DFT results

DFT-r2SCAN predicts that the (100) surface of Na2CrO4 [I-42m] (13.8 Å film) has a surface energy of 0.31 J/m2.
r2SCAN+D3(BJ) predicts that the (11-20) face of lithium niobite [#160] (film 5.8 angstroms in thickness) has a surface energy of 2.76 J/m2.
DFT-r2SCAN gives the (10-10) face of Ag5Al [#164] (film 10.0 angstroms in thickness) a surface energy of 0.99 J/m2.
DFT-PBEsol predicts that the (001) surface of V11Fe [Immm] (12.4 Å film) has a surface energy of 2.87 J/m2.
DFT-HSE06 predicts that the (100) face of Hg3ZnTe4 [#121] (film 12.8 angstroms in thickness) (remark: doubtful: it includes the strain energy of another functional's geometry) has a surface energy of 0.36 J/m2.
DFT-PBEsol gives the (100) face of NbWGe2Si2 [#12] (film 16.3 angstroms in thickness) a surface energy of 1.96 J/m2.
DFT-r2SCAN gives the (100) surface of Co3Pd [I4/mmm] (5.4 Å film) a surface energy of 2.19 J/m2.
TM predicts that the (001) face of Fe4Pt3Pd2 [#12] (film 7.7 angstroms in thickness) (remark: doubtful: it includes the strain energy of another functional's geometry) has a surface energy of 2.61 J/m2.
vdW-DF-cx gives the (001) face of Na2Cu2ZrS4 [#12] (film 19.5 angstroms in thickness) (remark: doubtful: it includes the strain energy of another functional's geometry) a surface energy of 0.44 J/m2.
DFT-HSE06 predicts that the (010) face of Nb2WMo3 [#65] (film 13.5 angstroms in thickness) (remark: doubtful: it includes the strain energy of another functional's geometry) has a surface energy of 3.15 J/m2.
DFT-r2SCAN gives the (100) face of Ni2ZrGe2 [#129] (film 5.7 angstroms in thickness) a surface energy of 1.63 J/m2.
rVV10 predicts that the (0001) face of triiron silicide [#194] (film 4.1 angstroms in thickness) has a surface energy of 2.03 J/m2.
DFT-PBEsol predicts that the (001) face of HfTa5W6 [#71] (film 20.5 angstroms in thickness) has a surface energy of 3.12 J/m2.
SevenNet-0 (machine-learned potential) gives the (010) face of M'-gadolinium orthotantalate (film 5.5 angstroms in thickness) a surface energy of 0.57 J/m2.
TM gives the (100) face of zinc metatitanate [#2] (film 9.9 angstroms in thickness) (remark: doubtful: it includes the strain energy of another functional's geometry) a surface energy of 0.58 J/m2.
DFT-r2SCAN gives the (11-20) face of B5PAs3Sb [#160] (film 3.4 angstroms in thickness) a surface energy of 1.00 J/m2.